{"compound": "F-43m TaRuSb(110) on C2/m AlNbO4(110)", "method": "r2SCAN+rVV10 with HSE06 band edges", "VBO (TaRuSb − AlNbO4) [eV]": 3.58, "CBO (TaRuSb − AlNbO4) [eV]": -0.29}
{"compound": "strontium fluoride (110) [Fm-3m]/gallium oxide (100) [C2/m] heterojunction", "method": "r2SCAN+rVV10 with HSE06 band edges", "VBO (SrF2 − Ga2O3) [eV]": -2.08, "CBO (SrF2 − Ga2O3) [eV]": 2.82}
{"compound": "SrTiN2(001) [P4/nmm]/boron phosphide (100) [F-43m] heterojunction", "method": "r2SCAN+rVV10 with HSE06 band edges", "VBO (SrTiN2 − BP) [eV]": -0.87, "CBO (SrTiN2 − BP) [eV]": -0.90}
{"compound": "R3m MoS2(0001) on R-3m Sr2NI(0001)", "method": "r2SCAN+rVV10 with HSE06 band edges", "VBO (MoS2 − Sr2NI) [eV]": 0.60, "CBO (MoS2 − Sr2NI) [eV]": -0.79}
{"compound": "silicon carbide (110) [F-43m]/gallium nitride (110) [F-43m] heterojunction", "method": "r2SCAN+rVV10 with dielectric-dependent hybrid r2SCAN band edges", "VBO (SiC − GaN) [eV]": 0.81, "experimental value": "the interface of SiC with GaN: valence band offset = 1.02 eV (in size, on 6H-SiC, type-II)"}
{"compound": "Sr2Sn(001) [Pnma]/silicon(100) [Fd-3m] heterojunction", "method": "r2SCAN+rVV10 with HSE06 band edges", "VBO (Sr2Sn − Si) [eV]": 0.63, "CBO (Sr2Sn − Si) [eV]": 0.05}
{"compound": "ruthenium diantimonide (110) [Pnnm]/lanthanum scandate (100) [Pnma] heterojunction", "method": "r2SCAN+rVV10 with HSE06 band edges", "VBO (RuSb2 − LaScO3) [eV]": 2.91, "CBO (RuSb2 − LaScO3) [eV]": -2.41}
{"compound": "F-43m InP(100) on P4/nmm BaZrN2(001)", "method": "r2SCAN+rVV10 with HSE06 band edges", "VBO (InP − BaZrN2) [eV]": 0.29, "CBO (InP − BaZrN2) [eV]": -0.31}
{"compound": "YAG(110) [Ia-3d]/gallium antimonide (110) [F-43m] heterojunction", "method": "r2SCAN+rVV10 with HSE06 band edges", "VBO (Y3Al5O12 − GaSb) [eV]": -3.62, "CBO (Y3Al5O12 − GaSb) [eV]": 2.01}
{"compound": "I4/mmm Ba4As2O(001) on R-3c CaCO3(10-14)", "method": "r2SCAN+rVV10 with HSE06 band edges", "VBO (Ba4As2O − CaCO3) [eV]": 3.60, "CBO (Ba4As2O − CaCO3) [eV]": -2.40}
{"compound": "Gd3GaO6(110) [Cmc21]/strontium metasilicate (11-1) [C2/c] heterojunction", "method": "r2SCAN+rVV10 with HSE06 band edges", "remark": "4f levels left out", "VBO (Gd3GaO6 − SrSiO3) [eV]": 1.60, "CBO (Gd3GaO6 − SrSiO3) [eV]": 0.47}
{"compound": "lead selenide (110) [Fm-3m]/dicalcium silicate (100) [Pnma] heterojunction", "method": "r2SCAN+rVV10 with HSE06 band edges", "VBO (PbSe − Ca2SiO4) [eV]": 3.02}